Computed values

Calculations on neutral V_Sr in Sr2HfPtO6 (strontium hafnium platinum oxide) (C2/m, #12) (30-atom cell) with DFT-PBEsol (remark: doubtful: the moment doesn't fit the electron count, so bands are partly filled on this k-mesh) yield a net spin moment of the cell of 0.939 μB and a largest spin moment on one atom of 0.144 μB.
Calculations on Ca substituting for Cr in L12 CrPt3 (Pm-3m) (1 in 8) with r²SCAN+rVV10 (remark: doubtful) yield a net spin moment of the cell of 20.59 μB.
With DFT-r2SCAN, we obtain for P substituting for O (site 2 of 5) in Li4MoO5 (P-1) (1 in 20) a net spin moment of the cell of 1 μB.
With r²SCAN+rVV10, we obtain for Fe2S6Se9Zn13 (P1, #1) (close pair) a net spin moment of the cell of 8 μB and a largest spin moment on one atom of 3.414 μB.
With DFT-r2SCAN, we obtain for vanadium incorporated on the platinum sublattice in Zr2PtS6 (zirconium platinum sulfide) (P-3m1, #164) (1 in 4) a net spin moment of the cell of 1 μB and a largest spin moment on one atom of 1.295 μB.
Calculations on neutral Al_Ni in NiAlS2 (nickel aluminum sulfide) (I-42d, #122) (32-atom cell) with DFT-HSE06 yield a net spin moment of the cell of 5 μB and a largest spin moment on one atom of 0.911 μB.
With WC, we obtain for O_Cl in rock salt potassium chloride (Fm-3m, #225) (25% O) a net spin moment of the cell of 1 μB and a largest spin moment on one atom of 0.707 μB.
With HSE06+D3(BJ), we obtain for Sb_Se (site 8 of 9) in MoNb4SSe9 (R3m, #160) (11.1% Sb) (remark: doubtful) a net spin moment of the cell of 2.861 μB.
Calculations on neutral Cu_In in ordered CuIn0.5Al0.5O2 (Pmma, #51) (32-atom cell) with r²SCAN+D4 yield a net spin moment of the cell of 2 μB and a largest spin moment on one atom of 0.776 μB.
Calculations on a neutral V-on-Mg antisite in Mg2VO3 (C2/m) (48-atom cell) with DFT-PBEsol yield a net spin moment of the cell of 1 μB and a largest spin moment on one atom of 1.993 μB.
With DFT (LDA), we obtain for neutral H_i in Rb2Pt3S4 (rubidium platinum sulfide) (Fmmm, #69) (36-atom cell) (remark: doubtful: the moment doesn't fit the electron count, so bands are partly filled on this k-mesh) a net spin moment of the cell of 0.520 μB and a largest spin moment on one atom of 0.171 μB.
With DFT (LDA), we obtain for Tl_Cd (next to 4 Se) in ordered Cd0.5Zn0.5Se0.75Te0.25 (Pm, #6) (12.5% Tl) a net spin moment of the cell of 0.926 μB and a largest spin moment on one atom of 0.200 μB.
Calculations on Mn_Cu in CuGaTi2O6 (copper gallium titanium oxide) (R3, #146) (1 in 4) with AM05 yield a net spin moment of the cell of 4 μB and a largest spin moment on one atom of 4.261 μB.
Calculations on Er_Ca in calcium metagermanate perovskite (Pnma, #62) (1 in 8) with PBEsol+SOC (remark: doubtful) yield a net spin moment of the cell of 2.563 μB, a largest spin moment on one atom of 2.475 μB and a largest orbital moment on one atom, in size of 3.119 μB.
With DFT-PBEsol, we obtain for Ir substituting for Li in LiNbO2 (P63/mmc) (5.56% Ir) a net spin moment of the cell of 2 μB and a largest spin moment on one atom of 1.290 μB.
With DFT (LDA), we obtain for neutral V_Na in Na2ThF6 (sodium thorium fluoride) (P-31m, #162) (27-atom cell) a net spin moment of the cell of 0.999 μB and a largest spin moment on one atom of 0.064 μB.
With DFT-r2SCAN, we obtain for Mg_In in Cs2RbInI4 (cesium rubidium indium iodide) (P2/m, #10) (1 in 4) a net spin moment of the cell of 1 μB and a largest spin moment on one atom of 0.604 μB.
With DFT-r2SCAN, we obtain for Nb_Zr (site 3 of 6) in Zr6O11 (zirconium oxide) (Pmm2, #25) (16.7% Nb) a net spin moment of the cell of 1 μB and a largest spin moment on one atom of 0.627 μB.
Calculations on Cu substituting for Mg (site 2 of 2) in Mg6CdZnO8 (Cmmm) (1 in 12) with PBEsol+U+SOC yield a net spin moment of the cell of 0.995 μB, a largest spin moment on one atom of 0.676 μB and a largest orbital moment on one atom, in size of 0.003 μB.
With rev-vdW-DF2, we obtain for Pt_Cr in rhombohedral chromium(III) chloride (1 in 8) a net spin moment of the cell of 22 μB and a largest spin moment on one atom of 2.851 μB.
With DFT-r2SCAN, we obtain for Sn_Al in silver aluminum selenide (P-4m2, #115) (1 in 8) a net spin moment of the cell of 0.995 μB and a largest spin moment on one atom of 0.156 μB.
Calculations on neutral V_Zr in NiZrF6 (nickel zirconium fluoride) (R-3, #148) (32-atom cell) with DFT-r2SCAN (remark: doubtful) yield a net spin moment of the cell of 6 μB and a largest spin moment on one atom of 1.850 μB.
Calculations on Ir substituting for Sr (6-fold site) in Sr3SiO5 (P4/ncc) (1 in 12) with DFT-PBEsol yield a net spin moment of the cell of 1 μB.
With mBJ, we obtain for Pt_Ag in chalcopyrite silver gallium sulfide (I-42d, #122) (12.5% Pt) a net spin moment of the cell of 1 μB and a largest spin moment on one atom of 0.585 μB.
Calculations on Mn substituting for In in wurtzite InN (P63mc) (1 in 18) with DFT-r2SCAN yield a net spin moment of the cell of 3.926 μB and a largest spin moment on one atom of 3.432 μB.
With SOGGA, we obtain for neutral V_Ti in intermetallic Ti2FeAl3 (P6_3/mmc, #194) (36-atom cell) a net spin moment of the cell of 0.005 μB and a largest spin moment on one atom of 0.004 μB.
Calculations on In_Si in gupeiite (triiron silicide) (25% In) with mBEEF (remark: doubtful: the cells may be in different spin or electronic states, so their differences needn't come from the stated change) yield a net spin moment of the cell of 26.12 μB and a largest spin moment on one atom of 2.577 μB.
With rVV10, we obtain for Bi_Se in β-gallium selenide (1 in 16) (remark: doubtful) a net spin moment of the cell of 0.312 μB and a largest spin moment on one atom of 0.077 μB.
With MS-PBEl, we obtain for Se_F (site 1 of 3) in Cs3YF6 (cesium yttrium fluoride) (P-1, #2) (1 in 18) a net spin moment of the cell of 0.999 μB and a largest spin moment on one atom of 0.525 μB.
Calculations on Rh_Mg in B3 magnesium selenide (3.7% Rh) with DFT-r2SCAN yield a net spin moment of the cell of 3 μB and a largest spin moment on one atom of 1.850 μB.
Calculations on Bi_S in orthorhombic silicon disulfide (Ibam, #72) (1 in 32) with PBEsol+D3(BJ) yield a net spin moment of the cell of 1 μB and a largest spin moment on one atom of 0.375 μB.
Calculations on neutral V_P (site 4 of 5) in a sheet of AsP5 (30-atom cell) with DFT-PBEsol yield a net spin moment of the cell of 1 μB and a largest spin moment on one atom of 0.212 μB.